Computed values

Calculations on Ba2IrO5 (space group Pnma) with r²SCAN yield a formation energy of -2.07 eV atom⁻¹. Calculations on ordered Na₀.₇₅Li₀.₂₅GaSi₂O₆ (space group P2) with r²SCAN yield a shear modulus of elasticity of 73 GPa and a Young's modulus E of 183 GPa. With r²SCAN, we obtain for ZrCdN₂ (space group P3m1) a compression modulus of 174 GPa. With PBE0, we obtain for DyAlO3 (space group Pnma) (remark: without LO-TO splitting) an ω_max(Γ) of 743 cm-1. Calculations on Nb₃TiO₆ (space group R3̄) with r2SCAN+U yield a r2SCAN+U phonon thermal conductivity in the a direction at 300 K from Boltzmann transport theory of 11.60 W m-1 K-1, a b-axis κL at 300 K from the phonon BTE with r2SCAN+U of 11.60 W m-1 K-1, a κL along c at 300 K (r2SCAN+U, phonon BTE) of 13.65 W m-1 K-1, a lattice thermal conductivity along the most conductive direction at 300 K (BTE, r2SCAN+U) of 13.65 W m-1 K-1, a mean free path at which the normalized cumulative κph reaches 0.5 at 300 K in r²SCAN+U BTE calculations of 110.8 nm and a r2SCAN+U BTE mean phonon thermal conductivity at 300 K neglecting phonon-isotope scattering of 12.30 W m-1 K-1. With GGA-PBEsol, we obtain for the (101̄1) surface plane of AlTi₂C MAX phase a surface formation energy of 2.37 J m⁻². Calculations on Mo₂NbC₂ (space group R3̄m) with r²SCAN yield a net spin moment of 0.00 μB per atom. Calculations on Zn₂Ba₂Sb₂O (space group P6₃/mmc) with r²SCAN yield a crystallographic density Dx of 5.95 g/cm3, an energy relative to competing phases of -58 meV atom⁻¹ and an E_coh of 3.47 eV atom⁻¹. Calculations on Sc4Mg3Fe (space group Im-3m) with r²SCAN yield a largest local moment of 2.96 Bohr magnetons, a saturation magnetisation μ_0M_s of 0.00 T, a spin polarization ratio at the Fermi energy (absolute value) of 0.00 % and a min(E_non-FM) − EFM of -66 meV per magnetic atom. Calculations on wolframite InTaO4 (space group P2/c) with HSE yield a maximum directional lattice thermal conductivity κ_lat at T = 300 K (BTE with HSE06 force constants) of 15.38 W m-1 K-1. Calculations on Pd3B (space group Pnma) with r²SCAN yield a shear modulus of elasticity of 56 GPa and a Young's modulus E of 154 GPa. Calculations on Li2Ni3AlO6 (space group C2) with r2SCAN+U yield a crystallographic density Dx of 5.06 g/cm3 and an energy relative to competing phases of 10 meV atom⁻¹. With r²SCAN, we obtain for VS (space group P6₃/mmc) (remark: without scattering by spins) a lattice thermal conductivity along the a axis at 300 K from the Boltzmann transport equation with r2SCAN of 16.14 W m-1 K-1, a lattice thermal conductivity along the b axis at 300 K (BTE, r2SCAN) of 17.15 W m-1 K-1, a lattice thermal conductivity along the c axis at 300 K (BTE, r2SCAN) of 24.19 W m-1 K-1, an isotopically pure average lattice thermal conductivity at 300 K (r2SCAN, BTE) of 19.25 W m-1 K-1 and a max. principal κL (300 K, BTE, r2SCAN) of 24.19 W m-1 K-1. Calculations on the (101̄1) surface plane of ordered Hf₀.₅Zr₁.₅N (space group P3̄m1) with r²SCAN yield a surface formation energy of 1.90 J m⁻². With r2SCAN+rVV10, we obtain for β-GeS₂ a compression modulus of 15 GPa. As measured, GeS2 (amorphous) has a bulk modulus of 13.5 GPa. Calculations on the (103) surface plane of Nb₂Sr₃O₇ (space group I4/mmm) with r²SCAN yield a surface formation energy of 1.11 J m⁻². With r²SCAN, we obtain for SnCd₆O₈ (space group Fm3̄m) a lattice thermal conductivity along the a axis at 300 K from the Boltzmann transport equation with r2SCAN of 4.28 W m-1 K-1, a lattice thermal conductivity along the b axis at 300 K (BTE, r2SCAN) of 4.28 W m-1 K-1, a lattice thermal conductivity along the c axis at 300 K (BTE, r2SCAN) of 4.28 W m-1 K-1, a MFP below which phonons contribute 50% of κ_lat at 300 K (r²SCAN, BTE) of 48.7 nm, an isotopically pure average lattice thermal conductivity at 300 K (r2SCAN, BTE) of 4.31 W m-1 K-1 and a four-phonon contribution to the total scattering rate of heat-carrying phonons at 300 K (BTE, r2SCAN) of 9.6 %. Calculations on 2H-GaAs with DD-RSH-CAM with spin-orbit coupling yield a calculated electronic band gap of 1.41 eV. When GaAs (phase not stated) is measured, the band gap is 1.4 eV (n+ layer, rounded value). Calculations on the (101̄0) surface plane of In₂CaP₂ (space group P6₃/mmc) with r²SCAN yield an E_vac − EF of 3.42 eV. With the Boltzmann equation for a metal (r2SCAN, scaled by Ziman's formula, with PBEsol's spin-orbit correction), we obtain for In₂Pd₈Po (space group P4/mmm) a phonon-limited resistivity at 77 K from the Ziman formula (r2SCAN, including any spin-orbit correction) of 5.34 μΩ·cm. With perturbation theory (r2SCAN), we obtain for CdCuAgSiSe₄ (space group I4̄) (temperature: 600, bands: hse06, carriers: electrons, doping: 19) a high-frequency dielectric constant ε∞ used in the AMSET calculation of 7.8. Calculations on Mg₂Cu₃SbO₆ (space group R3̄c) with time-dependent r2SCAN yield an energy of the dominant peak in the electron energy-loss spectrum from time-dependent DFT of 22.5 eV. With r2SCAN+rVV10, we obtain for InAgSeS (space group I2₁2₁2₁) a wavenumber of the softest optical phonon of 4 cm-1 and a highest Γ-point phonon frequency including LO–TO splitting of 331 cm-1. With r2SCAN+rVV10, we obtain for VNb₂B₆ (space group P6/mmm) a formation energy of -0.77 eV atom⁻¹. Calculations on epsilon-SnCu₃ (space group Pmmn) with r²SCAN yield a formation energy of 0.03 eV atom⁻¹. Experimentally, it has a formation enthalpy of -32.8 kJ/mol (orthorhombic Cu3Ti type). Calculations on the (101̄) surface plane of Er₃TlTe₂ (space group C2/m) with r2SCAN+rVV10 yield a surface formation energy of 0.77 J m⁻². With r2SCAN+U, we obtain for Li6Fe2O7 (space group P-1) a cell volume per atom of 9.0 Å^3/atom. With r²SCAN, we obtain for the (211) surface plane of MgLiNaCl₄ (space group Imma) a surface formation energy of 0.22 J m⁻². With r2SCAN+rVV10, we obtain for Ag₂Li₃ (space group P4/mmm) a cell volume per atom of 16.1 Å^3/atom. With r2SCAN with the gap of HSE06, with independent particles, we obtain for SnBaTl₂Te₄ (space group I4̄2m) a max. principal optical refractive index extrapolated to zero photon energy of 3.21 and a WDD single-effective-oscillator energy Eo of 3.3 eV. Calculations on the (102) surface of MgBeTe2 (space group I-42d) with r²SCAN yield a surface formation energy of 0.37 J m⁻². With HSE, we obtain for In₅AgS₈ (space group R3̄m) a calculated minimum direct band gap of 0.45 eV.